Simulation summary

## O6SnSr2Ti (space group P4/mcc)
PBE0 results
remark: doubtful: it includes the strain energy of another functional's geometry
energy relative to the ordered I4/m structure: 7.869 meV per atom

## tetragonal BaO3Ti (space group P4mm), +2% uniaxial strain along [100]
HSE results
calculated electronic band gap: 3.3 eV
expt.: unstrained BaO3Ti (P4mm): band gap 3.4 eV